tetragonal SrIr2GeAs (I4mm)
functional: DFT-r2SCAN
nearest neighbours (Ir–As): 2.45 Å
nearest neighbours (Ir–Ge): 2.46 Å
nearest neighbours (Sr–As): 3.32 Å

tetragonal Pt5SnSi (P4/mmm), 119Sn Mössbauer parameters
functional: DFT-r2SCAN
isomer shift against CaSnO3 or SnO2 (Sn): 1.33 mm/s
quadrupole splitting (Sn): -0.24 mm/s
field gradient Vzz (Sn): 2.95 ×10²¹ V/m²
field gradient's asymmetry (Sn): 0.00